First-principles data

Formula & Method & Remark & Thermochemical threshold energy at 0 K [eV] \\
\hline
the gas-phase dissociative ionization e⁻ + ZnCl2(OH2) → ZnCl(OH2)⁺ + Cl + 2 e⁻ & r²SCAN-D4//ωB97X-D3(BJ) & not checked against measurements & 11.40 \\